MgCdTe2 (space group Pmn21), neutral Cd vacancy, 32-atom cell, from the pure elements / DFT-PBEsol / ΔEf: 2.89 eV
SnBiSe (tin bismuth selenide) (space group #156), neutral missing bismuth atom (v_Bi) (next to 3 Bi and 3 Se), 24-atom supercell, referenced to the pure elements / BEEF-vdW (remark: doubtful: it includes the strain energy of another functional's geometry) / ΔEf: 0.77 eV
CaTiNbIr2 (space group I-4m2), neutral Nb vacancy, 25-atom cell, from the pure elements / DFT-PBEsol / ΔEf: 3.08 eV
ordered ScHf₀.₇₅Zr₀.₂₅N₂ (space group #166), neutral missing hafnium atom (v_Hf), 32-atom supercell, referenced to the pure elements / DFT-PBEsol / ΔEf: 4.71 eV
ScAgPtO₄ (scandium silver platinum oxide) (space group #74), neutral missing silver atom (v_Ag), 28-atom supercell, referenced to the pure elements / DFT-PBEsol / ΔEf: 0.69 eV
Mg3Gd (space group Fm-3m), neutral Mg vacancy (next to 4 Gd and 4 Mg), 32-atom cell, Mg-rich / MACE-MPA-0 (machine-learned potential) (remark: not the ground state) / ΔEf: 0.76 eV
intermetallic PdAu₃In₃Sn₃ (space group #156), neutral tin antisite on the gold site (Sn_Au) (next to 1 Au, 1 In and 6 Sn), 30-atom supercell, referenced to the pure elements / MS0 (remark: doubtful: it includes the strain energy of another functional's geometry) / ΔEf: 0.93 eV
HfNb₄WC₄ (hafnium niobium tungsten carbide) (space group #2), neutral missing carbon atom (v_C) (next to 2 Hf, 3 Nb and 1 W), 30-atom supercell, referenced to the pure elements / DFT (r2SCAN) / ΔEf: 1.79 eV
Ta3NiS6 (space group P6322), neutral Ni-on-Ta antisite (site 2 of 2), 40-atom cell, from the pure elements / PET-OMat-S (machine-learned potential) / ΔEf: 3.22 eV
SrCa2Ag9 (space group C2/m), neutral Ca interstitial, 36-atom cell, from the pure elements / DFT-PBEsol / ΔEf: 1.71 eV
Al₅N₄As (space group #8), neutral missing aluminum atom (v_Al) (next to 4 N), 30-atom supercell, referenced to the pure elements / hybrid DFT (HSE06) (remark: doubtful: it includes the strain energy of another functional's geometry) / ΔEf: 6.16 eV
HfTi2Zn3 (space group P4/mmm), neutral Zn vacancy (next to 8 Ti and 6 Zn), 24-atom cell, from the pure elements / optB88-vdW (remark: doubtful: it includes the strain energy of another functional's geometry) / ΔEf: 1.74 eV
intermetallic Y₅Ir₄In (space group #123), neutral missing iridium atom (v_Ir) (13-fold site), 40-atom supercell, referenced to the pure elements / PET-OMat-S (machine-learned potential) / ΔEf: 1.59 eV
Zr₃CuAl₃Si₂ (zirconium copper aluminum silicide) (space group #157), neutral zirconium antisite on the copper site (Zr_Cu), 54-atom supercell, referenced to the pure elements / hybrid DFT (HSE06) (remark: doubtful: it includes the strain energy of another functional's geometry) / ΔEf: 3.50 eV
Al₂S₂Se (space group #109), neutral sulfur antisite on the selenium site (S_Se), 40-atom supercell, referenced to the pure elements / DFT (LDA) (remark: doubtful: it includes the strain energy of another functional's geometry) / ΔEf: -0.41 eV
NbW3S4Se4 (space group P-6m2), neutral Se vacancy (site 1 of 2), 36-atom cell, from the pure elements / TM (remark: doubtful: it includes the strain energy of another functional's geometry) / ΔEf: 3.26 eV
intermetallic La₂PdCu₃ (space group #69), neutral palladium antisite on the lanthanum site (Pd_La) (next to 8 Cu and 4 Pd), 36-atom supercell, referenced to the pure elements / hybrid DFT (HSE06) (remark: doubtful: it includes the strain energy of another functional's geometry) / ΔEf: 1.77 eV
Cs4Fe2O5 (space group C2/c), neutral O vacancy (site 2 of 3), 44-atom cell, from the pure elements / DFT-PBEsol (remark: not the ground state) / ΔEf: 3.15 eV
TiRuIrSn (space group I-4m2), neutral Ir-on-Ru antisite, 32-atom cell, from the pure elements / DFT-PBEsol / ΔEf: -0.15 eV
intermetallic MgSc₃Au₂ (space group #26), neutral missing magnesium atom (v_Mg), 24-atom supercell, referenced to the pure elements / DFT (r2SCAN) / ΔEf: 1.82 eV
Y₈SnSb₃Te₄ (space group #166), neutral missing yttrium atom (v_Y) (next to 3 Sb and 3 Te), 32-atom supercell, referenced to the pure elements / mBEEF (remark: doubtful: it includes the strain energy of another functional's geometry) / ΔEf: 1.75 eV
CaFeIrP₂ (calcium iron iridium phosphide) (space group #119), neutral missing phosphorus atom (v_P), 25-atom supercell, referenced to the pure elements / DFT-PBEsol / ΔEf: 3.07 eV
CsMgInAs₂ (cesium magnesium indium arsenide) (space group #12), neutral missing cesium atom (v_Cs), 30-atom supercell, referenced to the pure elements / DFT-PBEsol / ΔEf: 2.49 eV
CrCo₂GaC (chromium cobalt gallium carbide) (space group #123), neutral missing carbon atom (v_C), 30-atom supercell, referenced to the pure elements / DFT (r2SCAN) (remark: doubtful) / ΔEf: -0.06 eV